Computed values

Within DFT-PBEsol, a sheet of WSeTe (+2.25% uniaxial strain along a shortest lattice vector, other dimensions held) is found to have a strain energy per atom of 5.404 meV/atom and a 2D uniaxial stress σ (positive in tension) of 2.304 N/m.
Within SevenNet-l3i5 (machine-learned potential), orthorhombic CoNiGeSi (space group Pmm2) is found to have a V/N of 12 Å^3/atom.
Within TPSS, tetragonal TaVO5 (space group I4mm) (at 20 GPa) is found to have a calculated E_gap of 0.7 eV.
Within PBE+U, Eu3Y2Bi3 (space group P63/mcm) is found to have a V/N of 34 Å^3/atom.
Within DFT-PBE, Ta2Nb3P5 (space group Amm2) is found to have a density of states within about 0.2 eV of the Fermi energy of 0.196 states/eV per atom.
trigonal Ti2ZrS6 (space group P-3m1) was studied in DFT (LDA), where its isotropic shear modulus μ (Hill approximation) equals 35.03 GPa, its Young's modulus (Voigt–Reuss–Hill average) equals 84.39 GPa, its elastic stiffness c11 equals 145.5 GPa, its elastic stiffness c12 equals 27.41 GPa, its elastic stiffness c13 equals 13.47 GPa and its elastic stiffness c33 equals 64.82 GPa.
cubic KNbO3 (space group Pm-3m) was studied in WC (remark: doubtful: it includes the strain energy of another functional's geometry), where its energy per atom referenced to the Amm2 structure equals 7.39 meV/atom.
Within rSCAN, rock-salt LiCl (space group Fm-3m) (+2.4% biaxial strain in the (110) plane, other dimensions held) is found to have a m_h* (harmonic average over directions) of 1.192 mₑ, a strain energy per atom of 3.643 meV/atom and an average in-plane stress (tensile positive) of 1.876 GPa.